We ran r2SCAN + SOC on tetragonal Y₂MnIr₃Si₄ (P4̄m2, tetragonal) and found that its magnetic anisotropy constant is -3.42 MJ/m³ and its magnetic anisotropy energy is -3.6 meV per magnetic atom.

When tetragonal Co₃NiPt₄ (I4/mmm, tetragonal) is calculated with r2SCAN + SOC, the magnetic anisotropy constant is 2.41 MJ/m³, the magnetic anisotropy energy is 0.40 meV per magnetic atom, the magnetic anisotropy field is 6.4 T, the magnetic hardness parameter is 1.85 and the bound on the energy product is 176 kJ/m³.